Computed values

## Na₂CoAlO₄(01-18) [R-3m, no. 166], spin-unpolarized
r2SCAN meta-GGA results
E_vac − E_VBM: 3.6 eV

## KCuNiF₆(110) [F-43m, no. 216]
r2SCAN+U results
E_vac − E_VBM: 8.2 eV

## VTe (vanadium monotelluride) [P4/nmm, no. 129], (001) slab
r2SCAN+rVV10 results
E_vac − E_VBM: 5.0 eV

## MgHfO3 [R-3], (0001) surface
r2SCAN meta-GGA results
E_vac − E_VBM: 6.0 eV

## wolframite-type indium orthovanadate(010) [P2/c, no. 13]
GGA-PBEsol results
E_vac − E_VBM: 6.9 eV

## V2O5 [P4/n], (001) surface
r2SCAN meta-GGA results
E_vac − E_VBM: 7.9 eV

## MgVO2 [I41/amd], (100) surface
r2SCAN meta-GGA results
E_vac − E_VBM: 1.6 eV

## double perovskite Ba₂CaTeO₆(111)
r2SCAN+rVV10 results
E_vac − E_VBM: 3.4 eV

## SbAsS₃(001) [Pnma, no. 62]
r2SCAN+rVV10 results
E_vac − E_VBM: 5.7 eV

## SrAgCuSiSe₄(100) [I-4, no. 82]
r2SCAN+rVV10 results
E_vac − E_VBM: 4.9 eV

## α-boric oxide(10-11)
r2SCAN meta-GGA results
E_vac − E_VBM: 8.5 eV

## W₃Se₅S₅(001) [P2₁, no. 4]
r2SCAN+rVV10 results
E_vac − E_VBM: 5.0 eV

## Na₂BeB₂O₅(100) [P2₁, no. 4]
r2SCAN meta-GGA results
E_vac − E_VBM: 5.6 eV

## NaAuNb4Br4F24 [P-1], (001) surface
r2SCAN+rVV10 results
E_vac − E_VBM: 8.8 eV

## Li₃GaBi₂(121) [Ibam, no. 72]
r2SCAN+rVV10 results
E_vac − E_VBM: 3.8 eV

## Hg₃As₄O₁₂Br₂(001) [P-1, no. 2]
r2SCAN+rVV10 results
E_vac − E_VBM: 7.8 eV

## La₂CuAlO₆(01-18) [R32, no. 155]
r2SCAN+U results
E_vac − E_VBM: 6.2 eV

## AgInS₂ (AIS) [R-3m, no. 166], (10-11) slab
r2SCAN meta-GGA results
E_vac − E_VBM: 5.7 eV